Calculated properties

Task: estimate the r2SCAN+DMFT at 600 K with a fixed double counting result for La2Fe3RhGe4 (space group P-4m2) (double counting: fixed, bands: r2scan, kelvin: 600).
Answer: magnetic-ion contribution to the states at the poorer edge of the DMFT gap (0 if there is no gap or a wide band sets it) 0.00 %

Task: estimate the r2SCAN+DMFT at 600 K with U = 3 eV result for BaTcO$_3$ (space group Pm-3m) (u: 3.0, double counting: following, bands: r2scan, kelvin: 600).
Answer: magnetic-ion contribution to the states at the poorer edge of the DMFT gap (0 if there is no gap or a wide band sets it) 74 %

Q: What does PBEsol+DMFT at 600 K with a fixed double counting give for Ti$_2$Fe$_3$Si (space group P6$_3$/mmc) (double counting: fixed, bands: pbesol, kelvin: 600)?
A: The magnetic-ion contribution to the states at the poorer edge of the DMFT gap (0 if there is no gap or a wide band sets it) is 0.00 %.

Task: estimate the PBEsol+DMFT at 600 K result for K$_4$CaRhNb$_4$O$_{15}$ (space group P4/m) (double counting: following, bands: pbesol, kelvin: 600).
Answer: magnetic-ion contribution to the states at the poorer edge of the DMFT gap (0 if there is no gap or a wide band sets it) 0.00 %